Computed values

At the rev-vdW-DF2 level, the reaction SiH3N(CH3)2* → SiH2N(CH3)2* + H* on Si-terminated IrSi(011) (axes b < a < c) precovered with 3.8 PF3 per nm² (1.57 nm² cell) (remark: the layer rearranges into a higher form than its reference, and a lower one may exist) shows a Si–H distance in the transition state, breaking bond of 1.59 Å, a rigid-slab imaginary frequency at the first-order saddle point, given as a positive number of 155 cm-1, a q$_{Bader}$(ads) at the TS of -0.02 e and a ZPE correction to the forward barrier of -0.06 eV.